Computed values

[optB86b-vdW] bilayer of MoSiGeN4 (N-Si-N-Mo-N-Ge-N from the bottom) on WSi2N4 in AbBcBbA CaAbAaC stacking, atomic planes listed from the bottom, A/B/C for anions, layers strained to share one in-plane unit cell (remark: not checked against measurements): E − E(AbBcBbA BcCaCcB) = 0.10 meV per unit cell, interlayer gap Δz between the interfacial atomic planes = 2.988 Å, electrostatic potential difference (vacuum above minus vacuum below) = -717.9 mV, in-plane rigid-layer mode frequency = 15.9 cm^-1, rigid-layer compressional mode frequency = 28.7 cm^-1
[HSE06-D3(BJ) on r²SCAN+rVV10 geometries] bilayer of WSiGeN4 (N-Si-N-W-N-Ge-N from the bottom) on WSi2N4 in AbBcBbA AbBcBbA stacking, atomic planes listed from the bottom, A/B/C for anions, layers strained to share one in-plane unit cell (remark: not checked against measurements; sensitive to the layer spacing, which this method didn't relax): E − E(AbBcBbA BcCaCcB) = 94.14 meV per unit cell
[rev-vdW-DF2] bilayer of WSiGeN4 (N-Si-N-W-N-Ge-N from the bottom) midway between AbBcBbA BcCaCcB and AbBcBbA CaAbAaC stacking, stacking written from the bottom layer up, anion sites capitalized (remark: not checked against measurements): E − E(AbBcBbA BcCaCcB) = 9.98 meV per unit cell, interlayer gap Δz between the interfacial atomic planes = 3.032 Å, electrostatic potential difference (vacuum above minus vacuum below) = -1011.9 mV
[r²SCAN+rVV10] a parallel bilayer of WSi2N4 with its upper layer shifted 1/6 of the cell's long diagonal from AbBcBbA AbBcBbA stacking, at -4% biaxial strain, sites lettered from the bottom, anions in capitals, AbBcBbA BcCaCcB is at 1/3 (remark: not checked against measurements): E − E(AbBcBbA BcCaCcB) = 29.38 meV per unit cell, interlayer gap Δz between the interfacial atomic planes = 3.198 Å, electrostatic potential difference (vacuum above minus vacuum below) = 18.0 mV